rev-vdW-DF2 on r²SCAN+rVV10 geometries gives the reaction S-S + HCl → S-Cl + H-S of one molecule with one S-S bond in amorphous phase of GeS₂ (avg. over 2 typical bond sites) (remark: barely checked against measurements; a learned potential made the glass; probably about 0.2 eV too low, to judge by coupled cluster on molecules; many such bonds gave no path; the molecule may have easier ways to react) a transition-state energy relative to the gas-phase molecule and pristine glass of 1.31 eV and a ΔE‡ relative to the molecule's lowest minimum beside the bond of 1.54 eV.
r²SCAN+rVV10 gives the etch step (*Si)2(*SiBr)SiBr + Cl(g) → (*Si)2SiBrCl + *SiBr• (Cl• breaking the Si-Si dimer bond) on Si(100)-(2×1) surface with every surface dimer terminated by one Br per atom (A = 1.18 nm² per surface cell) (remark: this method missed its lab check on barriers; a barrierless path may exist; semilocal DFT tends to lower or remove radicals' barriers; without the halogen atom's spin-orbit coupling) an energy of the transition state relative to the isolated reactants of -0.09 eV.
r²SCAN on r²SCAN+rVV10 geometries gives the reaction Ge-Se + HCl → Ge-Cl + H-Se of one molecule with one Ge-Se bond in amorphous phase of GeSe (attack on Ge bonded to 2 Se and 1 Ge at one representative 2.43 Å bond, leaving Se bonded to 2 Ge, 104° bond angle at that Se) (remark: barely checked against measurements; a learned potential made the glass; probably about 0.2 eV too low, to judge by coupled cluster on molecules; the attacked bond doesn't fully break) a transition-state energy relative to the gas-phase molecule and pristine glass of 1.22 eV and a ΔE‡ relative to the molecule's lowest minimum beside the bond of 0.65 eV.
rev-vdW-DF2 on r²SCAN+rVV10 geometries predicts that the reaction Si-H + HBr → Si-Br + H2 of one molecule with one Si-H bond in hydrogenated amorphous silicon carbonitride (SiCN:H) with 21% H (modelled as Si46N32C26H28) (lowest found in a search over such bonds) (remark: barely checked against measurements; the glass is a bond-switching model; this glass's gap and easiest reactions may be those of defects; probably about 0.2 eV too low, to judge by coupled cluster on molecules; the molecule may have easier ways to react) has a transition-state energy relative to the gas-phase molecule and pristine glass of -0.10 eV.